The (111) surface of HfMoAl (Cmcm) was studied in r2SCAN meta-GGA, where its surface energy per unit area equals 2.4 J/m^2. Within r2SCAN, harmonic, orthorhombic Ta6BaO16 (Amm2, orthorhombic) is found to have a lowest zone-centre optical mode frequency calculated with r2SCAN (negative if imaginary) of -54 cm-1, a r2SCAN wavenumber of the highest optical mode at Γ excluding the non-analytical term of 895 cm-1, a lowest phonon frequency at cell-doubling wave vectors from r2SCAN (negative values denote imaginary modes) of -51 cm-1, a max. imag. phonon freq. (r2SCAN, listed as negative, 0 if none) of -54 cm-1 and a maximum phonon energy ħω_max (r²SCAN) of 979 cm-1. A (210)-oriented surface of tetragonal PdHg7Rb16F32 (P4/mmm, tetragonal) was studied in r2SCAN meta-GGA, where its surface energy per unit area equals 0.3 J/m^2. Within r2SCAN+rVV10, hexagonal AlAuTi (P63/mmc, hexagonal) is found to have a compression modulus of 142 GPa.